Calculations on the (001) face of fluorinated anatase TiO2 with terminal F at 4.7 nm⁻² and a HF coverage of 1.6 nm⁻² (A = 1.28 nm² per surface cell) with r2SCAN+rVV10 (remark: a rebuilt layer, which a real surface needn't reach) yield a q_H from Bader charge analysis, averaged over added H with 1 O in the first coordination shell of 0.65 e and an average H-O distance for added H with 1 bonded O neighbors of 0.971 Å.
Calculations on subsurface interstitial F under the Pt(111) surface (the most weakly bound atom of an adsorbed layer of 4.2 F atoms/nm² (2 per cell), with the others left on the surface, most stable site up to 2.15 Å deep) with rev-vdW-DF2 (remark: this method missed its lab check on pure metals; metastable, as a structure with a displaced host atom lies lower) yield an E_rel with respect to F_ads of 2.65 eV.
With r2SCAN with HSE06 band edges, we obtain for Ir on Al's site in ScAl7N8 (space group Cm) (an ordered alloy, on the 2a site with 4 N neighbours at a mean 1.91 Å) (remark: spin-orbit coupling matters here, and is left out; less sure for a partly filled d or f shell; the host's gap may be too narrow) a transition level ε(-1/-2) measured from the VBM of 3.91 eV and a transition level ε(-1/-2) measured down from the CBM of 1.44 eV.
Calculations on Cu(CH3CH(CH2)CH3)* → Cu* + CH3CH(CH2)CH3* on the Al/Cu-terminated θ-CuAl2(101) surface with harmonic transition-state theory on r2SCAN+rVV10//rev-vdW-DF2 (remark: the same calculation in rev-vdW-DF2 missed its lab check on barriers; the surface itself rearranges; only an estimate, as no saddle converged) yield a log10 of the reverse rate coefficient in s⁻¹ per surface site at 300 °C, for unit coverages of the reacting species of 8.9.
Calculations on interstitial H near the interface of ZrO2/SiO2 on Si(001) (4.9 Å into the amorphous ZrO2 from interface 2, the first interface of SiO2 with ZrO2, bonded to 1 O at charge +1, bonded to 3 Zr at charge -1, Fermi level at the VBM of Si, against H2 molecules) with DFT-r2SCAN (remark: one site in one model; not checked against measurements) yield a formation energy of the defect with charge q = +1 of 0.49 eV and a formation energy of the defect with charge q = -1 of 0.48 eV.
Calculations on the reaction Co(CH2CHCH2)* + H* → Co* + CH3CHCH2* on Co/Si-terminated CoSi2(110) with RPBE//rev-vdW-DF2 (remark: this method puts whole depositions too far uphill) yield a reaction energy for separately adsorbed reactants and products of -1.08 eV.
With PBEsol on r2SCAN geometries, we obtain for manganese diffusing by the vacancy mechanism in AlIr (space group Pm-3m) (on the Al sublattice, in a pair with one Al vacancy) (remark: not checked against measurements) a solute–vacancy binding energy (positive = attractive) of -0.12 eV.
With r2SCAN+rVV10//rev-vdW-DF2, we obtain for the surface reaction N2H4(ad) → NH2NH(ad) + H(ad) on ethylbenzene-modified Mo(321) (1.2 molecules nm⁻²) (1.67 nm² cell, PhEt: ethylbenzene) (remark: the same calculation in rev-vdW-DF2 missed its lab check on clean surfaces' barriers; the clean surface's cell may differ in width) a ΔΔE_TS (covered − clean, each vs. gas phase) of 0.11 eV.
Calculations on a potassium-for-gallium substitution in beta-Ga2O3 (on Ga bonded to 6 O at 2.00 Å on average, magnetization 1 μB per cell at charge -1 and 0 μB per cell at charge -2) with DFT-HSE06 (remark: one charge is never the lowest (negative U); such values missed their lab check) yield a photoluminescence linewidth at 0 K for recombination of a conduction-band electron with the defect in charge state -1 of 0.58 eV.
Calculations on a Ga dangling bond (backed by three N) near the interface of SiO2 on the polar faces of GaN (0.7 Å into the GaN from interface 1, the Ga face, (0001), of GaN against SiO2, total charge 0, reaction: among the atoms of Ga-H + HCl, a step that breaks Ga-H and O-H and forms Ga-Cl and H-H) with HISS + transition-state theory with a kT/h prefactor (remark: one path at one site in one model; a more direct path may be much lower; not checked against measurements) yield a log₁₀ of the forward reaction rate (s⁻¹) including zero-point energy at 125 °C of 8.2, a log₁₀ of the forward reaction rate (s⁻¹) including zero-point energy at 400 °C of 10.4, a log10 of the ZPE-corrected reverse rate constant in s⁻¹ at 125 °C of 6.6 and a log10 of the ZPE-corrected reverse rate constant in s⁻¹ at 400 °C of 9.4.
Calculations on an oxygen-for-nitrogen substitution complexed with an oxygen-for-nitrogen substitution in AlN (charge +1, spin 1/2, about Cs symmetry, nucleus: Al with 3 N at 1.88 to 1.91 Å and 1 O at 1.98 Å, 2.96 Å from the atom with the most spin, mean of 2 alike) with DFT-HSE06 (remark: this charge is never the stable one) yield a ²⁷Al C_Q of 10.7 MHz, a quadrupolar asymmetry parameter η_Q of 0.23, a spin density integrated over the atom's Voronoi cell of 0.108 electrons, a s contribution to the site's PAW-sphere spin magnetisation of 0.004 electrons, a local p-channel spin population (PAW-sphere projection) of 0.013 electrons and an integrated d spin density inside the atomic PAW sphere of 0.009 electrons.
With rev-vdW-DF2//r2SCAN+rVV10, we obtain for the reaction SrI2* → Sr vacancy + SrI2(g) at a top Sr atom (originally bonded to 7 F) on SrF2(111) surface (A = 1.29 nm² per surface cell) (remark: not checked against measurements; a state may be metastable) a desorption energy of the etching product of 5.76 eV.
Calculations on an In atom (bonded to 4 O and 1 H; to 5 O without the defect; 2.14 Å from the defect) at an O vacancy holding two H (charge +2; as one H on metal and a hydroxyl; the missing O was bonded to 3 In; nearest metals In at 2.1 Å, In at 2.1 Å, In at 2.2 Å, In at 3.0 Å and In at 3.5 Å) in In-Ga-Zn oxide (amorphous, 4:1:1 metal atomic ratio) with DFT-r2SCAN (remark: such values missed their lab check, which had only other elements; a learned potential made the glass; the structure isn't a minimum in HSE06) yield an indium-115 quadrupolar coupling C_Q of 404 MHz and a η_Q of 0.12.
Calculations on the etch step (*O)2Si(OH)2 + H2O(g) → (*O)Si(OH)3 + *OH (H2O breaking the Si-O back bond, with a neighbouring group of the surface as the proton's relay; once the site has reacted with 1 H2O) on a-SiO2 slab carrying 1.4 free OH per nm² of surface (at the Si atom initially coordinated to four O atoms at 1.61, 1.63, 1.63 and 1.64 Å, breaking the 1.63 Å bond, 1.45 nm² supercell) with rev-vdW-DF2//r2SCAN+rVV10 (remark: not checked against measurements; one patch of a glass that a learned potential made; one site of one small amorphous model; the surface is metastable, as it has a lower form) yield a pre-reaction adsorption energy (negative = favorable) of -0.66 eV and a ΔE_rxn (separated reactants → product, best site found) of -0.71 eV.
Calculations on the aqueous cleavage of the Si-C bond of Si(OH)2F-CH2SiH3 (a cluster model of SiC or SiCO) by two HF (3 further explicit waters, etchant at 1 mol/L, its parts already together, associative path) with PBE0-D3(BJ)/SMD//B3LYP-D4 (remark: this method missed its lab check; the change with temperature is unreliable; B3LYP-D4 and ωB97M-V disagree, so the saddle may be misplaced) yield a log10 of the pseudo-first-order Eyring rate constant per bond in s⁻¹ at 80 °C and 1 mol/L preassociated etchant of -10.1.
With PBEsol on HSE06 geometries, we obtain for a vanadium-for-silicon substitution complexed with a silicon-site vacancy in 4H-SiC (space group P63mc) (4H host, -1 charge state, spin-1 center at hexagonal and quasi-cubic Si sites, symmetry close to Cs) (remark: such values missed their lab check; not corrected for spin contamination; values under 150 MHz may be the supercell's) a spin-spin contribution to the zero-field splitting D of 1794 MHz and an absolute value of the rhombic ZFS parameter E (spin-spin part) of 99 MHz.